Simulation summary

At the PET-OMat-S (machine-learned potential) level, Mg$_{3}$Zn$_{2}$CdTe$_{6}$ (P31m, No. 157) shows a G$_{H}$ of 14.77 GPa, a Hill Young's modulus E$_{H}$ of 38.99 GPa, a highest phonon frequency at q = 0 for the cell used in the calculation of 248.3 cm^-1, a ΔE$_{mix}$ vs. P3m1 MgZnTe$_{2}$ and P3m1 MgCdTe$_{2}$ of -3.161 meV atom⁻¹, a polycrystalline Poisson's ratio ν (Hill average) of 0.320 and a polycrystalline P-wave velocity of 3.515 km s⁻¹. According to PET-OMat-S (machine-learned potential), NaIn$_{3}$ (Fm-3m, No. 225) has a G$_{H}$ of 4.21 GPa, a Hill Young's modulus E$_{H}$ of 12.13 GPa and a polycrystalline Poisson's ratio ν (Hill average) of 0.439.